At the r2SCAN+D3(BJ) level, As2 Cu1 Ga1 Se6 in P-31c, no. 163 (on the lattice of CuGaP2Se6) shows a mean distance to the nearest neighbour of 2.370 Å and a mean distance from the As site to its 4 nearest neighbours of 2.339 Å.